First-principles data

According to r²SCAN+rVV10, the band of the skeletal bend at CH bonded to two C (mixed with the skeletal bend at CH bonded to two C and Cu; the 4th highest in wavenumber of 5 such; one mode per cell) at the reacting site after the step aniline → NHPh* + H* (aniline dissociates at a bond to H) on pristine Cu(111) (cell area 0.9 nm²) (remark: not checked against measurements; the product may have lower forms) has an absolute IR intensity A per cell (E-field perpendicular to the surface) of 0.0 km/mol.
According to rev-vdW-DF2, the band of the C-H stretch of CH2 bonded to C and N (the 3rd highest in wavenumber of 3 such; one mode per cell) at the reacting site after the step Hf(NEtMe)4 → Hf(NEtMe)3* + NEtMe* on bare β-Si3N4(0001) (1.5 nm² cell) (remark: not checked against measurements; the product may have lower forms) has an absolute IR intensity A per cell (E-field perpendicular to the surface) of 6.8 km/mol.
At the PBEsol level, the band of the antisymmetric Si-O stretch of O bonded to two Si (mixed with the bend of OH bonded to Si; one mode per cell) at the reacting site before the step O-H* + O-SiMe2(NMe2)* → (O)2SiMe2* + HNMe2 (earlier: SiMe2(NMe2)2 binds at O-H and loses NMe2 as HNMe2) on amorphous SiO2 with 4.1 OH per nm² (1.5 nm² cell) (remark: not checked against measurements; one small patch, and a learned potential made the glass; rough, from few k-points) shows an IR intensity per cell summed over both in-plane directions of 260 km/mol.
According to r²SCAN+rVV10, the band of the rock of SiH3 bonded to Si (2 modes per cell) at the reacting site after the step Si2H6(g) → SiH3* + SiH3* (at neighbouring atoms of two dimers in one row (bare Si and bare Ge)) on (001) face of silicon (2×1 structure, rest of the surface covered with H) (cell area 2.4 nm²) (remark: not checked against measurements; this method's intensities are noisy on Si and Ge, and weak ones by twofold or more; the product may have lower forms) has an absolute IR intensity A per cell (E-field perpendicular to the surface) of 2.1 km/mol.
At the rev-vdW-DF2 level, the band of the bend of SiH bonded to two C and Si (the higher in wavenumber of 2 such; one mode per cell) at the reacting site before the step C2H2(g) → C2H2* (at the two atoms of one dimer (bare Si and bare Si)) on otherwise H-covered 3C-SiC(001)-2×1 (1.5 nm² cell) (remark: not checked against measurements; less sure, as it couples to atoms that were held) shows an absolute IR intensity A per cell (E-field perpendicular to the surface) of 0.0 km/mol.
At the PBEsol level, the band of the Si-H stretch of SiH bonded to two Ge and Si (one mode per cell) at the reacting site after the step SiH4(g) → SiH3* + H* (at the two atoms of one dimer (bare Si and bare Si)) on clean Si0.5Ge0.5(001)-2×1 (2.5 nm² cell) (remark: not checked against measurements; the product may have lower forms; rough, from few k-points) shows an IR intensity per cell summed over both in-plane directions of 14 km/mol.
According to PBEsol, the band of the antisymmetric Hf-Cl stretch of Cl bonded to Hf (one mode per cell) at the reacting site after the step O-H* + HfCl4 → O-HfCl3* + HCl on (OH + H)/Ge(100)-(2×1) with one pair on every dimer and all pairs oriented alike along the row (cell area 1.3 nm²) (remark: not checked against measurements; the product may have lower forms) has an absolute IR intensity A per cell (E-field perpendicular to the surface) of 14 km/mol.
According to r²SCAN+rVV10, the band of the Hf-O stretch of OH bonded to Hf (mixed with the torsion of OH bonded to Hf; 3 modes per cell) on HfO$_{2}$($\bar{1}$11) (monoclinic, hydroxylated, terminal OH 2.3/nm², bridging OH 2.3/nm²) (cell area 1.3 nm²) (remark: not checked against measurements) has an absolute IR intensity A per cell (E-field perpendicular to the surface) of 160 km/mol.